Calculated properties

| Crystal | Space group | Case | Functional | Remark | Result |
|---|---|---|---|---|---|
| α-cristobalite SiO2(101) with 4.9 single silanols per nm² | - | band of the O-H stretch of OH bonded to Zr (the 2nd highest in wavenumber of 3 such; one mode per cell) at the reacting site before the step Zr-O-H* + Hf(NMe2)4 → Zr-O-Hf(NMe2)3* + HNMe2 (earlier: ZrCl4 binds at O-H and loses Cl as HCl, then H2O replaces the grafted group's Cl with OH, releasing HCl (three times)), 1.6 nm² cell | DFT-PBEsol | not checked against measurements; rough, from few k-points | absolute IR intensity A per cell (E ∥ surface, both directions summed) 150 km/mol |
| F on O's site in amorphous In-Ga oxide (In:Ga = 3:1) | - | at an O site originally bonded to In at 2.15 Å, In at 2.16 Å, In at 2.17 Å, In at 2.21 Å | HSE06 (relaxed in HSE06) | a learned potential made the glass; not checked against measurements; one site in one model | Fermi level, counted upwards from the conduction band minimum, at which the ion takes two electrons and parts into a neutral O vacancy and a distant ion (charge +1) 0.92 eV |
| vanadium mononitride | P-6m2 | Mn impurity, rich limits set by the pure elements or spontaneous vacancies, ignoring other compounds | PBEsol on r²SCAN geometries | the same calculation in r2SCAN missed its lab check | activation energy for V-vacancy-mediated diffusion at equilibrium under V-rich conditions, referenced to the most stable site 7.34 eV; equilibrium Ea for V-vacancy-assisted diffusion from the ground-state site, N-rich 4.58 eV |
| monoclinic hafnium dioxide | - | v_Hf-H_i, net spin 0 μB at charge -1 and 1 μB at charge -2, in a metastable form at charge -2 | HISS | one charge is never the lowest (negative U) | ΔQ in the one-dimensional configuration coordinate diagram (-1/-2) 6.44 amu^½ Å; largest single-atom relaxation between charge states -1 and -2 0.80 Å |
| cubic indium sesquioxide | - | Si_In-O_i, charge +2, C1 symmetry, local vibrational mode: the 5th highest of 5, in a phonon gap | DFT-r2SCAN | may lie within the host's longitudinal optical band | fraction of the mode's kinetic energy on one O atom 1.93 Å from the defect Si atom 0.03; fraction of the mode's kinetic energy on one O atom 1.37 Å from the defect O atom 0.03 |
| amorphous phase of In-Ga-Zn-O with 1:3:6 cation stoichiometry | - | O atom (bonded to 1 In and 2 Zn; 2.91 Å from the defect) at an O vacancy with one H 2.9 Å away (charge -1; as H on metal; the missing O was bonded to 1 Ga and 3 Zn; the metals nearest to the vacant site are Zn at 1.7 Å, Ga at 1.7 Å, Zn at 1.7 Å, Zn at 2.6 Å and Zn at 2.9 Å) | LAK on r²SCAN geometries | such values missed their lab check; a learned potential made the glass; metals trap two of the electrons, and in HSE06 such forms are almost never as stable as charge +1 | C_Q (e²qQ/h) of ¹⁷O 4.64 MHz |
| amorphous Si3N4 with 4.3 NH2 and 4.3 NH per nm² | - | etch step (*N)2(*NH)Si(NH2) + HCl(g) → (*N)2(*NH)SiCl + NH3(g) (HCl replacing NH2), at the Si that starts bonded to N at 1.71, N at 1.71, N at 1.81 and N at 1.85 Å, whose 1.71 Å bond breaks, 1.16 nm² cell | RPBE//r²SCAN+rVV10 | r2SCAN+rVV10 missed its lab check on barriers; a higher saddle may lie on the way; a proton is already shared or passed in the adsorbed state; its edge-sharing tetrahedra may be unusually reactive; one patch of a glass that a learned potential made; one site of one small amorphous model; the saddle covers only a later part of the step; the surface is metastable, as it has a lower form | energy barrier from the adsorbed reactants to the transition state 1.63 eV |
| the reaction Ti(N(CH3)2)3(Cp)* → Ti(N(CH3)2)3* + (Cp)* on N/Ti-terminated TiN(100) | - | - | harmonic transition-state theory on RPBE//rev-vdW-DF2 | the saddle is mainly another motion than the bond's breaking; the reactant is unbound in this method, so this means little | lg(k_fwd/s⁻¹) at 200 °C 8.7; lg(k_fwd/s⁻¹) at 300 °C 9.6; lg(k_fwd/s⁻¹) at 400 °C 10.2 |
| (100) facet of δ-ZnCl2 | - | ligand transfer Cl* + Hacac → acac* + HCl, which hands acac to a top Zn atom (originally bonded to 4 Cl), 1.82 nm² cell | r²SCAN+rVV10 | not checked against measurements; the product has a lower form | energy of the separated products relative to the separated reactants 0.81 eV; energy of the desorbed gaseous product relative to its adsorbed state 0.38 eV |
| interstitial hydrogen near the interface between amorphous SiO2 and monolayer MoS2 | - | 0.4 Å into the monolayer MoS2 from interface 1, bonded to 1 O at charge +1, bonded to 1 H at charge -1 | HSE06+D3(BJ) | one site in one model; shallow levels aren't counted; includes a wider rearrangement of the stack; the defect moves or rebonds away from this site; its depth differs with its charge | equilibrium charge state at EF = E_VBM of monolayer MoS2 1 e; most stable charge state for EF at the CBM of single-layer MoS2 -1 e |
| CH3CH2CH2C on the Co/Si-terminated (110) surface of CoSi2 | - | - | optB88-vdW//rev-vdW-DF2 | the same calculation in rev-vdW-DF2 missed its lab check | E_f (vs. CH4(g), H2(g)) 2.72 eV |
| bilayer of α-In2Se3-type Ga2Te3 (fourfold side down) in AbBcA CaAbC stacking | - | sites lettered from the bottom, anions in capitals | r²SCAN+rVV10 | not checked against measurements; rough, as the gap is nearly or fully closed; a layer's own planes slip at some shifts, so it may keep its form only by symmetry | VBM with respect to the top-side vacuum level (at 0.30 of the way from Γ to M) -5.384 eV; fraction of the VBM probability density in layer 1 from the bottom 0.00 %; fraction of the VBM probability density in layer 2 from the bottom 100 %; CBM at M vs. vacuum (top surface) -5.393 eV; CBM weight on layer 1 from the bottom 90 %; CBM weight on layer 2 from the bottom 10 % |